At the r²SCAN ΔSCF on r²SCAN+rVV10 geometries level, a B atom (bonded to 3 F, and to O of the surface) of intact adsorbed BF3 on clean monoclinic ZrO2(-111) surface (adsorption density 0.75 nm⁻²) (remark: not checked against measurements) shows a core-level B 1s binding-energy shift (relative to B bonded to 3 F in gaseous BF3) of -3.93 eV, an initial-state part of the B 1s shift (relative to B bonded to 3 F in gaseous BF3) of -1.30 eV and a final-state (screening) part of the B 1s shift (relative to B bonded to 3 F in gaseous BF3) of -2.63 eV. At the RPBE ΔSCF on r²SCAN+rVV10 geometries level, a B atom (in B2H5; bonded to 4 H and B) of the adsorbed product of the step B2H6 → H* + B2H5* (B2H6 dissociates at its B-H bond) on clean W(110) (adsorption density 0.88 nm⁻²) (remark: not checked against measurements; the product may have lower forms) shows a core-level B 1s binding-energy shift (relative to B bonded to 4 H and B in gaseous B2H6, after adding the adsorbate-free surface's work function) of -3.67 eV. According to HSE06 ΔSCF on r²SCAN+rVV10 geometries, a B atom (bonded to 3 Cl, and to O of the surface) of intact adsorbed BCl3 on α-quartz SiO2(10-10) bearing 7.6 vicinal Si-OH per nm² (adsorption density 0.76 nm⁻²) (remark: not checked against measurements) has a core-level B 1s binding-energy shift (relative to B bonded to 3 Cl in gaseous BCl3) of -1.06 eV.